First-principles data

r2SCAN predicts that the (001) surface of Ta2Rh2In (I4/mmm) (8.4 Å film) has an electron work function of 4.61 eV.
LDA gives a PdIn(001) slab (P2<sub>1</sub>3) (7.8 Å thick film) an electron work function of 4.51 eV.
r2SCAN predicts that a tellurium substitutional on iodine (Te<sub>I</sub>) in a sheet of InPbClI<sub>2</sub> (8.33% Te-doped) has an electron work function of 4.84 eV.
Measurements on USi2 (phase not stated) find a work function of 3 eV (thermionic emission). LDA predicts that a β-USi<sub>2</sub>(11-20) slab (P6/mmm) (4.0 Å thick film) has an electron work function of 4.13 eV.
optPBE-vdW gives a Hf<sub>2</sub>CoNi<sub>6</sub>(001) slab (C2/m) (11.9 Å thick film) an electron work function of 5.05 eV.
HISS gives a Hf<sub>5</sub>VRu<sub>4</sub>(110) slab (P4/mmm) (4.5 Å thick film) (remark: not the ground state; doubtful) an electron work function of 3.92 eV.
optPBE-vdW gives a Ge<sub>3</sub>Si<sub>6</sub>C(11-20) slab (R3m) (7.5 Å thick film) (remark: doubtful: the cells may differ in a second way, such as a distortion that only some of them made, so their differences needn't come from the stated change) an electron work function of 5.02 eV.
r2SCAN predicts that the (010) surface of La8Ag2Al (C2/m) (7.7 Å film) (remark: doubtful: the cells may differ in a second way, such as a distortion that only some of them made, so their differences needn't come from the stated change) has an electron work function of 2.94 eV.
PBEsol predicts that the (11-20) surface of Sc4Pt2AgZn (R-3m) (7.0 Å film) has an electron work function of 3.71 eV.
HSE06 gives a ZrTiPdIn(110) slab (P4mm) (10.6 Å thick film) an electron work function of 4.03 eV.
r2SCAN predicts that a Sc<sub>6</sub>RuCo(100) slab (I4/mmm) (6.7 Å thick film) (remark: doubtful) has an electron work function of 3.48 eV.
HSE12s gives an IrNiCu<sub>2</sub>(110) slab (P4mm) (5.5 Å thick film) an electron work function of 4.65 eV.